DFT results

Mg$_3$BN$_3$ (magnesium boron nitride) in P4/mmm, no. 123, uniaxial strain ∥ [001]: +1.2%; PBEsol (remark: without LO-TO splitting); highest-frequency Γ mode without LO–TO splitting 1731 cm^-1
InAl5N4P2 in P3m1; PET-MAD-S 1.6 (machine-learned potential); wavenumber of the lowest-lying optical phonon at the Brillouin zone centre (negative if imaginary) 19.11 cm^-1